DFT results

Compound & Space group & System & Method & Remark & Result & expt. \\
\hline
Cu$_4$Ti$_3$O$_8$ (copper titanium oxide) & P2/c, No. 13 & (011) face & DFT-r2SCAN & - & ionization energy 5.61 eV & - \\
ScMo$_2$N$_3$ (scandium molybdenum nitride) & P6$_3$/mmc, No. 194 & (10-12) face & DFT-r2SCAN & - & surface energy σ 1.36 J/m^2 & - \\
YBiHfO$_5$ (yttrium bismuth hafnium oxide) & P2$_1$2$_1$2$_1$, No. 19 & - & r²SCAN+rVV10 & - & atomic volume 14.1 Å3/atom & - \\
Ba$_2$Sb$_2$Te$_5$ & I4/mmm, No. 139 & - & DFT-r2SCAN & - & net magnetization 0.00 μB/atom & - \\
FeAlO$_3$ (iron aluminum oxide) & C2/m, No. 12 & - & r²SCAN+U & - & maximum atomic magnetic moment μ$_{max}$ 3.99 μB; saturation magnetization 0.00 T; energy by which FM order is favored over the best competing order -17.1 meV per magnetic atom & FeAlO3 (orthorhombic, Pna21): saturation moment per atom = 0.08 μB (powder, approximate, spontaneous magnetization per Fe) \\
intermetallic WGa & Cmce, No. 64 & - & DFT-r2SCAN & - & mass density 12.30 g cm⁻³; E$_{compound}$ − E$_{competing}$ phases 85 meV/atom; E$_{coh}$ 5.37 eV per atom; Fermi-level density of states 0.29 per eV per atom & - \\
Re$_3$OsN (rhenium osmium nitride) & Pmma, No. 51 & - & DFT-r2SCAN & - & modulus of elasticity in shear 239 GPa; E-modulus 601 GPa & - \\
intermetallic Fe$_2$RuAl$_3$ & P4/mmm, No. 123 & no spin & DFT-r2SCAN & - & mass density 6.71 g cm⁻³; E$_{coh}$ 4.67 eV per atom; Fermi-level density of states 1.176 per eV per atom & - \\
Cu$_2$Hg$_2$SnSe$_5$ (copper mercury tin selenide) & C222$_1$, No. 20 & - & r²SCAN+rVV10 & - & atomic volume 25.2 Å3/atom & - \\
NbMoMn3P5 & Pnma & - & r²SCAN+rVV10 & - & formation enthalpy -0.71 eV per atom & - \\
BiMnO$_2$F & Cm, No. 8 & - & r²SCAN+rVV10 & - & energy by which FM order is favored over the best competing order -56 meV per magnetic atom & - \\
MgBe$_3$C$_2$ (magnesium beryllium carbide) & P6$_3$mc, No. 186 & (10-11) face & DFT-r2SCAN & may be polar & surface energy σ 1.65 J/m^2 & - \\